Calculations on Co7NiSi16 (space group Fm-3m) with r²SCAN yield a theoretical density of 5.08 g/cm3, an energy above the convex hull of competing phases of -1 meV atom⁻¹, a cohesive energy (E<sub>coh</sub>) of 5.10 eV/atom and a density of states at the Fermi energy of 0.31 per eV per atom.
Calculations on Nb<sub>4</sub>SiC<sub>2</sub> (space group Cmcm) with r²SCAN yield a theoretical density of 7.37 g/cm3, an energy above the convex hull of competing phases of 51 meV atom⁻¹, a cohesive energy (E<sub>coh</sub>) of 7.18 eV/atom and a density of states at the Fermi energy of 0.36 per eV per atom.
With r2SCAN+rVV10, we obtain for ordered HgTe<sub>0.2</sub>S<sub>0.8</sub> (space group P3m1) a theoretical density of 7.66 g/cm3, an energy above the convex hull of competing phases of 63 meV atom⁻¹, a cohesive energy (E<sub>coh</sub>) of 2.02 eV/atom and a density of states at the Fermi energy of 0.05 per eV per atom.
Calculations on 1T-TiS2 (space group P-3m1) with rev-vdW-DF2 yield a theoretical density of 3.30 g/cm3, an energy above the convex hull of competing phases of -18 meV atom⁻¹ and a density of states at the Fermi energy of 0.14 per eV per atom. Experiment gives TiS2 (P-3m1) a density of 3.28 g/cm³.
Calculations on AgZn<sub>2</sub>InPo<sub>4</sub> (space group I-42m) with r²SCAN yield a theoretical density of 7.16 g/cm3, an energy above the convex hull of competing phases of 18 meV atom⁻¹ and a cohesive energy (E<sub>coh</sub>) of 2.36 eV/atom.
Calculations on Ca<sub>4</sub>GeN<sub>4</sub> (space group C2/c) with r²SCAN yield a theoretical density of 3.45 g/cm3, an energy above the convex hull of competing phases of 80 meV atom⁻¹ and a cohesive energy (E<sub>coh</sub>) of 4.40 eV/atom.
With r²SCAN, we obtain for KDyS2 (space group R-3m) a theoretical density of 4.28 g/cm3 and an energy above the convex hull of competing phases of -209 meV atom⁻¹.
With r²SCAN, we obtain for Gd<sub>2</sub>Si<sub>2</sub>O<sub>7</sub> (space group P2<sub>1</sub>/c) a theoretical density of 6.14 g/cm3, an energy above the convex hull of competing phases of 12 meV atom⁻¹ and a cohesive energy (E<sub>coh</sub>) of 6.82 eV/atom. When Gd2Si2O7 (Pna21) is measured, the density is 5.33 g/cm³ (directly measured density).
With r²SCAN, we obtain for Ca<sub>3</sub>In<sub>2</sub>O<sub>6</sub> (space group Pmc2<sub>1</sub>) a theoretical density of 5.08 g/cm3, an energy above the convex hull of competing phases of 30 meV atom⁻¹ and a cohesive energy (E<sub>coh</sub>) of 5.14 eV/atom.
With r2SCAN+U, we obtain for BaFe<sub>2</sub>O<sub>4</sub> (space group Cmc2<sub>1</sub>) a theoretical density of 4.77 g/cm3 and an energy above the convex hull of competing phases of -24 meV atom⁻¹. Measurements on BaFe2O4 (Cmc21) find a density of 4.806 g/cm³ (orthorhombic, X-ray density, XRD Rietveld refinement).
Calculations on Sc<sub>5</sub>SbSe<sub>4</sub> (space group Immm) with GGA-PBEsol yield a theoretical density of 5.34 g/cm3, an energy above the convex hull of competing phases of 44 meV atom⁻¹ and a density of states at the Fermi energy of 0.56 per eV per atom.
Calculations on Pd<sub>5</sub>Pt<sub>2</sub> (space group C2/m) with r2SCAN+rVV10 yield a theoretical density of 14.75 g/cm3, an energy above the convex hull of competing phases of 8 meV atom⁻¹, a cohesive energy (E<sub>coh</sub>) of 4.95 eV/atom and a density of states at the Fermi energy of 1.45 per eV per atom.
With rev-vdW-DF2, we obtain for PrNdTe (space group I4/mmm) a theoretical density of 7.61 g/cm3, an energy above the convex hull of competing phases of -16 meV atom⁻¹ and a density of states at the Fermi energy of 0.82 per eV per atom.
Calculations on Ba<sub>4</sub>Ta<sub>2</sub>O<sub>9</sub> (space group P6<sub>3</sub>/m) with r²SCAN yield a theoretical density of 6.59 g/cm3 and a cohesive energy (E<sub>coh</sub>) of 6.54 eV/atom.
Calculations on SrAg<sub>3</sub>F<sub>6</sub> (space group P2<sub>1</sub>/c) with r²SCAN yield a theoretical density of 5.49 g/cm3, an energy above the convex hull of competing phases of 79 meV atom⁻¹ and a cohesive energy (E<sub>coh</sub>) of 3.63 eV/atom.
Calculations on KCu3Te3 (space group P21/m) with HSE yield a theoretical density of 5.05 g/cm3 and an energy above the convex hull of competing phases of 45 meV atom⁻¹.